We ran r2SCAN on Mn at the Σ17 (530)[001] symmetric tilt boundary in bcc Mo (one solute atom per 0.87 nm²) (remark: not checked against measurements) and found that its ΔE_seg,FS from substitutional bulk Mo, minimum-energy site on either fracture surface, negative if bound is -1.25 eV.